The (103) face of orthorhombic V5SiC2 (Immm) was studied in r2SCAN meta-GGA, where its E_surf equals 2.45 J/m2.

The (100) face of tetragonal intermetallic PrNi2Bi2 (P4/nmm) (spin polarization neglected) was studied in r2SCAN meta-GGA, where its E_surf equals 0.71 J/m2.

monoclinic intermetallic Ta5Nb5Mo2 (C2/m) was studied in r2SCAN meta-GGA, where its magnetization M equals 0.00 μB/atom.

orthorhombic cesium calcium iodide was studied in r2SCAN+rVV10, where its magnetization M equals 0.00 μB/atom.